The etch step (*O)SiF3 + HF(g) + NH3(g) → *OH + NH3(g) + SiF4(g) (HF breaking the last Si-O back bond, with NH3 as the proton's relay; once the site has reacted with 2 HF) on (101) surface of α-cristobalite SiO2 with 4.9 fluorine atoms per square nanometer (1.63 nm² cell) was studied in HSE06-D3(BJ)//r2SCAN+rVV10 with a ωB97M-V cluster correction (remark: r2SCAN+rVV10 missed its lab check on barriers; a barrierless path may exist; a higher saddle may lie on the way; the saddle covers only a later part of the step), where its activation energy Ea referenced to the path's starting point equals 0.49 eV, its ΔE‡ measured from the separated reactants equals -1.15 eV and its overall energy barrier (largest increase from any state to a subsequent one, including desorption) equals 1.47 eV.